Simulation summary

Formula & Space group & System & Method & Remark & Defect formation enthalpy ΔH$_f$ [eV] \\
\hline
double perovskite WFeLaNaO$_6$ & - & neutral vacant La site (Va$_{La}$), μ_La at the La-rich limit & r²SCAN+U & - & 7.7 \\
Al$_3$FeMn$_2$ & P4/mmm, no. 123 & neutral vacant Fe site (Va$_{Fe}$), μ_Fe at the Fe-rich limit & r2SCAN & - & 0.9 \\
9M-barium iridate & - & neutral vacant O site (Va$_{O}$), O-rich chemical potentials, position 8j, (x, y, z) = (0.11, 0.26, 0.58) & r2SCAN & - & 2.8 \\
BWO (Bi$_2$WO$_6$) & Aea2, no. 41 & neutral vacant W site (Va$_{W}$), μ_W at the W-rich limit & r2SCAN & ends as O on W's site beside a vacancy of O & 13.2 \\
C15 TaCo2 & Fd-3m & neutral Ta vacancy, Ta-rich & r2SCAN & - & 2.6 \\
Li2RhF6 & P42/mnm & neutral F vacancy, site 8j at 0.3 0.3 0.34, F-rich & r2SCAN & - & 3.1 \\
stannite copper manganese tin selenide & I$\bar{4}$2m, no. 121 & neutral vacant Cu site (Va$_{Cu}$), μ_Cu at the Cu-rich limit & r2SCAN & - & 0.4 \\
LiPr$_2$C$_2$N$_4$F$_3$ & C2/c, no. 15 & neutral vacant N site (Va$_{N}$), 8f position, fractional coordinates 0.14, 0.3, 0.04, nitrogen-rich environment & r2SCAN & - & 3.3 \\
low-temperature orthorhombic NiLa$_2$O$_4$ & - & neutral vacant Ni site (Va$_{Ni}$), μ_Ni at the Ni-rich limit & r²SCAN+U & - & 2.6 \\
AlNiHf & P$\bar{6}$2m, no. 189 & neutral vacant Ni site (Va$_{Ni}$), Wyckoff position 1a at (0, 0, 0), Ni-rich limit & r2SCAN & - & 1.7 \\
ordered Mg$_{0.5}$Zn$_{0.5}$Ag & Fm$\bar{3}$m, no. 225 & neutral vacant Ag site (Va$_{Ag}$), μ_Ag at the Ag-rich limit & r2SCAN & - & 0.2 \\
purple plague (AuAl$_2$) & - & neutral vacant Al site (Va$_{Al}$), μ_Al at the Al-rich limit & r2SCAN & - & 1.9 \\
digallium pentatelluride (Ga$_2$Te$_5$) & I4/m, no. 87 & neutral vacant Te site (Va$_{Te}$), Wyckoff position 2a at (0, 0, 0), Te-rich limit & r²SCAN+rVV10 & - & 1.7 \\
ordered Ga$_{0.75}$Al$_{0.25}$P & P$\bar{4}$3m, no. 215 & neutral vacant Al site (Va$_{Al}$), μ_Al at the Al-rich limit & r2SCAN & - & 5.4 \\
E-type gadolinium pyrosilicate & Pnma, no. 62 & neutral vacant O site (Va$_{O}$), Wyckoff position 4c at (0.08, 0.25, 0.44), O-rich limit & r2SCAN & - & 5.9 \\
WLu$_6$O$_{12}$ & R$\bar{3}$, no. 148 & neutral vacant W site (Va$_{W}$), μ_W at the W-rich limit & r2SCAN & - & 15.8 \\
MgZn3Se4 & P-43m & neutral Mg vacancy, Mg-rich & r2SCAN & - & 5.1 \\
V$_3$As$_2$ & P4/m, no. 83 & neutral vacant As site (Va$_{As}$), As-rich chemical potentials, position 4j, (x, y, z) = (0.09, 0.25, 0) & r2SCAN & - & 3.6 \\
Ruddlesden-Popper MnSr$_2$O$_4$ & - & neutral vacant O site (Va$_{O}$), Wyckoff position 4c at (0, 0.5, 0), O-rich limit & r²SCAN+U & - & 2.4 \\
PtCeGe & Pmmn, no. 59 & neutral vacant Ce site (Va$_{Ce}$), Wyckoff position 2a at (0.25, 0.25, 0.2), Ce-rich limit & r2SCAN & - & 3.8 \\
Cu$_2$AgTeO$_6$ & C2/c, no. 15 & neutral vacant Cu site (Va$_{Cu}$), μ_Cu at the Cu-rich limit & r2SCAN & - & 3.0 \\
HoFe4Al8 & I4/mmm & neutral Fe vacancy, Fe-rich & r2SCAN & - & 1.9 \\
zinc germanium arsenide (ZnGeAs$_2$) & P$\bar{4}$m2, no. 115 & neutral vacant Zn site (Va$_{Zn}$), μ_Zn at the Zn-rich limit & r2SCAN & - & 2.2 \\
HgZn2Se3 & Cc & neutral Hg vacancy, Hg-rich & r²SCAN+rVV10 & - & 2.2 \\